Computed values

1. (101) surface of α-cristobalite SiO2 with 4.9 Q³ silanols per nm², reaction O-SiH3* + Me2NNH2 → O-SiH2(NHNMe2)* + H2 (co-reactant's ligand exchange; following O-H* + SiH3(NiPr2) → O-SiH3* + HNiPr2; the grafted Si is bonded to one O of the surface), 1.63 nm² cell: HSE06-D3(BJ)//r2SCAN+rVV10 (remark: r2SCAN+rVV10 missed its lab check on barriers) barrier height ΔE‡ referenced to the adsorbed reactant state 1.49 eV, TS energy relative to isolated reactants 0.55 eV, reverse barrier from the adsorbed products 1.47 eV